Simulation summary

F$_4$LiNa$_3$ (Pm$\bar{3}$m, no. 221) by PBEsol (remark: doubtful: it includes the strain energy of another functional's geometry) → excess enthalpy over a mechanical mixture of Fm$\bar{3}$m LiF and Fm$\bar{3}$m NaF 53.69 meV atom⁻¹